At the r2SCAN level, LaY2Ni6 [P6/mmm] (remark: metallic, and in good metals electrons carry most of the heat) shows a K/μ of 2.92, a longitudinal sound velocity vL of 4.67 km/s, a transverse sound velocity of 2.26 km/s, an average elastic wave velocity vm of 2.54 km/s, a Debye temp. of 290 K and a minimum lattice thermal conductivity of 0.75 W/(m·K). According to r2SCAN, NaLiHg2F6 [R-3] has a mean Na Bader volume of 7.3 Å³, a mean Li Bader volume of 2.8 Å³, a mean Hg Bader volume of 18.6 Å³ and a mean F Bader volume of 13.3 Å³.